Simulation summary

Al diffusion along the Σ17 (530)[001] symmetric tilt grain boundary in bcc Mo by PBEsol (remark: the same calculation in r2SCAN missed its lab check) => E_m of the Al–vacancy complex on Mo sites, ∥ [001] 1.40 eV, E_m of the Al–vacancy complex on Mo sites, ∥ [3-50] 1.60 eV, Al interstitial(cy) migration barrier along [001] 1.32 eV